| Crystal | Symmetry | Case | Functional | Remark | Result |
|---|---|---|---|---|---|
| H2O2 + Si(OH)3(AsH2) → H2O + Si(OH)3(OAsH2) (in water) | - | undissociated molecules at 1 mol/L in pure water, no explicit solvent | DLPNO-CCSD(T)/CBS//B3LYP-D4 plus ωB97M-V/SMD solvation | checked against only a few measurements | Gibbs free energy of reaction at 25 °C -403.2 kJ mol⁻¹ |
| low-density a-InGaZnO4 (ρ = 5.24 g/cm³) | - | O atom (bonded to 1 In, 1 Ga and 2 Zn; to 1 In, 1 Ga and 1 Zn without the defect; 3.91 Å from the defect) at an O vacancy holding one H (charge +1; as H on metal; the missing O was bonded to 1 In and 2 Zn; nearest metals In at 1.9 Å, Zn at 2.2 Å, Zn at 2.3 Å, Zn at 3.3 Å and In at 4.1 Å) | r2SCAN meta-GGA | not checked against measurements; a learned potential made the glass; includes a lasting rearrangement of the glass; without the cell's charged background, about 0.2 eV higher per unit of positive charge; with the core hole its sign may differ | initial-state O 1s binding energy relative to the average for oxygen in the defect-free film -0.15 eV; initial-state O 1s core-level shift (CLS) from the same atom's binding energy in the pristine structure 0.09 eV |
| amorphous In-Ga oxide (In:Ga = 1:1) | - | O atom (neighbours Ga at 1.88 Å (which has 5 O), Ga at 2.05 Å (5 O), In at 2.10 Å (5 O), In at 2.37 Å (6 O)), defect-free, quenched sample 3 | HSE06 ΔSCF on r²SCAN geometries | not checked against measurements; a learned potential made the glass | EB(O 1s) − ⟨EB(O 1s, defect-free film)⟩ 0.11 eV |
| aluminium antimonide | - | Sb vacancy, charge +3 | r2SCAN meta-GGA | a lower structure may have been missed; this charge state may not be the stable one | vacancy–Al distance (4 nearest Al atoms) 3.29 Å |
| amorphous Ga-Zn-O with Ga:Zn = 1:2 | - | Zn atom (bonded to 4 O; 3.94 Å from the defect) at interstitial H (charge -1; as a hydroxyl; nearest metals Zn at 2.4 Å, Ga at 2.5 Å, Zn at 2.5 Å, Zn at 2.5 Å and Ga at 3.0 Å) | r2SCAN meta-GGA | such values missed their lab check; a learned potential made the glass; metals trap two of the electrons, and in HSE06 such forms are almost never as stable as charge +1; the sign means little, as η is near 1 | nuclear quadrupole coupling constant C_Q of ⁶⁷Zn -24.9 MHz; EFG asymmetry parameter η 0.96 |
| SiI4 on Si-terminated NbSi2(10-12) | - | - | r²SCAN+rVV10//rev-vdW-DF2 | the same calculation in rev-vdW-DF2 missed its lab check on binding energies; some starts fell apart, so it may be short-lived | adsorption free energy in the harmonic approximation at 200 °C and 10 Pa 0.46 eV; adsorption free energy in the harmonic approximation at 300 °C and 10 Pa 0.71 eV; adsorption free energy in the harmonic approximation at 400 °C and 10 Pa 0.97 eV |
| Cl adatom on Si-terminated tetragonal WSi2(112) | - | - | detailed balance with unit sticking on RPBE//rev-vdW-DF2 | the same calculation in rev-vdW-DF2 missed its lab check on binding energies | log10 of the thermal desorption rate constant k_des in s⁻¹ at 200 °C -22.6; log10 of the thermal desorption rate constant k_des in s⁻¹ at 300 °C -16.2; log10 of the thermal desorption rate constant k_des in s⁻¹ at 400 °C -11.7 |
| bare W(110) | - | bis(cyclopentadienyl)dimethylhafnium adsorbed on a full inhibitor layer of butylphosphonic acid (bound by BuPO3H2 → PC4H10O3* + ½ H2; 5.4 per nm²), less one molecule per cell,, 1.48 nm² cell | optB88-vdW//r²SCAN+rVV10 | not checked against measurements; its electronic state is in doubt; the reference layer relaxed to a lower form | molecular E_ads, negative for exothermic adsorption -0.67 eV |
| O2 on fluorinated anatase-phase TiO2(101) with terminal and bridging F densities of 5.2 and 5.2 nm⁻² | - | coverage 0.86 per nm², intact | r²SCAN+rVV10 | - | surface distortion energy 0.00 eV; adsorbate preparation energy 0.00 eV; E_int between the deformed adsorbate and surface -0.15 eV; non-local van der Waals contribution to the adsorption energy -0.10 eV; adsorption ΔZPE 0.02 eV; top harmonic vibrational wavenumber of the adsorbate 1623 cm^-1 |
| CuAu-I ordered GaInAs2 | P-4m2, no. 115 | vacancy-mediated nitrogen diffusion on the arsenic sublattice, an ordered alloy, path: the lowest for long-range travel along one line, charge +1 | DFT (PBEsol) | a rival form or path lies close; not checked against measurements | activation volume for migration (positive when the barrier increases with pressure) 8.4 Å³; strain derivative of the migration barrier for biaxial strain in the (001) plane (tensile positive) 70 meV/%; min. dE_m/dε over orientations (uniaxial stress ∥ [100], tetragonal cell, tensile ε > 0) -61 meV/%; maximum strain derivative of the migration barrier over orientations, for tensile strain under uniaxial stress along [100] of the tetragonal cell 126 meV/% |
| gas-phase dissociative ionization e⁻ + AlBr3(OMe2) → AlBr3 + Me2O⁺ + 2 e⁻ | - | - | r²SCAN-D4//ωB97X-D3(BJ) | not checked against measurements | thermodynamic energy threshold E_thr at 0 K 10.78 eV |
| ruthenium monosilicide | Pm-3m, no. 221 | isolated [111] nanowire with a diameter of 0.43 nm, made, 6 atoms per repeat, as Ru3Si3 | PBEsol on rescaled r²SCAN geometries | not checked against measurements | excess energy with respect to bulk at 0 K 1.887 eV/atom; energy relative to bulk, normalised to the nominal surface area (T = 0 K) 2.65 J/m2 |